the Boltzmann equation for a metal (r2SCAN, scaled by Ziman's formula, with PBEsol's spin-orbit correction) run on Heusler Cu₂HfAl in Fm3̄m, #225 finished: phonon-limited electrical resistivity at 77 K from the Ziman formula = 2.48 uOhm cm
the Boltzmann equation for a metal (r2SCAN, scaled by Ziman's formula, with PBEsol's spin-orbit correction) run on hexagonal Zr₁₀In₃Bi₃ in P6̄2m, #189 finished: phonon-limited electrical resistivity at 77 K from the Ziman formula = 16.40 uOhm cm
the Boltzmann equation for a metal (r2SCAN, scaled by Ziman's formula, with PBEsol's spin-orbit correction) run on VIr3 in Pm-3m finished: phonon-limited electrical resistivity at 77 K from the Ziman formula = 1.81 uOhm cm
the Boltzmann equation for a metal (r2SCAN, scaled by Ziman's formula, with PBEsol's spin-orbit correction) run on trigonal CaLaPt₂P₂ in P3̄m1, #164 finished: phonon-limited electrical resistivity at 77 K from the Ziman formula = 3.29 uOhm cm
the Boltzmann equation for a metal (r2SCAN, scaled by Ziman's formula, with PBEsol's spin-orbit correction) run on HfNb2C2 in R-3m, spin-orbit: if heavy finished: phonon-limited electrical resistivity at 77 K from the Ziman formula = 1.62 uOhm cm
the Boltzmann equation for a metal (r2SCAN, scaled by Ziman's formula, with PBEsol's spin-orbit correction) run on rhombohedral AuSb₃ in R3̄m, #166 finished: phonon-limited electrical resistivity at 77 K from the Ziman formula = 4.63 uOhm cm
the Boltzmann equation for a metal (r2SCAN, scaled by Ziman's formula, with PBEsol's spin-orbit correction) run on Pt7Cu in Fm-3m finished: phonon-limited electrical resistivity at 77 K from the Ziman formula = 2.76 uOhm cm
the Boltzmann equation for a metal (r2SCAN, scaled by Ziman's formula, with PBEsol's spin-orbit correction) run on cubic Hf₄N in Pm3̄m, #221 finished: phonon-limited electrical resistivity at 77 K from the Ziman formula = 6.34 uOhm cm
the Boltzmann equation for a metal (r2SCAN, scaled by Ziman's formula, with PBEsol's spin-orbit correction) run on permingeatite (Cu₃SbSe₄) finished: phonon-limited electrical resistivity at 77 K from the Ziman formula = 15.94 uOhm cm
the Boltzmann equation for a metal (r2SCAN, scaled by Ziman's formula, with PBEsol's spin-orbit correction) run on tetragonal SrRhSn₃ in I4mm, #107 finished: phonon-limited electrical resistivity at 77 K from the Ziman formula = 5.65 uOhm cm